Computed values

| Compound | Symmetry | System | Functional | Remark | Result |
|---|---|---|---|---|---|
| In₂Ga₃AlAs₆ | P3m1 | Cuᵢ (q = 0), supercell of 36 atoms | DFT (PBEsol) | - | largest shift of a host atom 0.151 Å |
| TaNbC₂ | P-6m2 | - | DFT (PBE) | - | lowest optical phonon at the zone centre (negative if imaginary) 153.2 cm⁻¹ |
| zinc-blende InN | - | Pb(In), site fraction 1/16 | PBEsol+D3(BJ) | doubtful: it includes the strain energy of another functional's geometry | substitution energy 1.64 eV |
| VSSe | P6₃mc | 2D sheet, 1L nanosheet | PBE+D3(BJ) | doubtful | work function 5.76 eV |